TASK predicts that an O vacancy near the interface of amorphous Al2O3 on bixbyite In2O3(001) (1.9 Å into the amorphous Al2O3 from interface 2, at a site bonded to 3 Al) (remark: one site in one model; one charge is only metastable; the same calculation in HSE06 missed its lab check) has an ε(+1/0) − E_VBM of bixbyite In2O3 of 3.40 eV.